| formula | case | functional | remark | log10 of the first-order pre-exponential factor for reaction of the adsorbed species in s⁻¹ at 250 °C | log10 of the forward rate constant from the adsorbed state (s⁻¹) at 250 °C |
|---|---|---|---|---|---|
| clean TiN(100) | reaction Y(MeCp)3 → Y(MeCp)2* + MeCp* (Y(MeCp)3 = tris(methylcyclopentadienyl)yttrium) at a full inhibitor layer of butanethiol (bound by BuSH → C4H9S* + ½ H2; 5.6 per nm²), less one molecule per cell,, 1.78 nm² periodic slab, gas held at 10 Pa | transition-state theory on r²SCAN+rVV10 | not checked against measurements; a surface atom is drawn up, over an unknown barrier; from a constrained structure, not a true saddle; its electronic state is in doubt; the reference layer relaxed to a lower form; with estimated vibrations | 12.0 | -61.9 |
| bare tungsten(110) | reaction Mo(CO)6 → Mo(CO)5* + CO* at a full inhibitor layer of 1-octanethiol (bound by OctSH → C8H17S* + ½ H2; 6.1 per nm²), 1.48 nm² periodic slab, gas held at 10 Pa | transition-state theory on r²SCAN+rVV10 | not checked against measurements; from a constrained structure, not a true saddle; the inhibitors move aside, over an unknown barrier; the top may be a constrained point on the way into the layer; with estimated vibrations | 10.0 | -35.6 |